Crystal & System & Functional & Remark & Shortest Al-Ni distance [Å] & Shortest Al-Si distance [Å] & Expansion normal to the boundary, relative to the clean one [Å] \\
\hline
Al substituting for Si at the (111) twin boundary in MnP-type NiSi & 0.88 solute atoms per nm² & r2SCAN & the solute's site lies off the boundary plane & 2.38 & 2.64 & 0.01 \\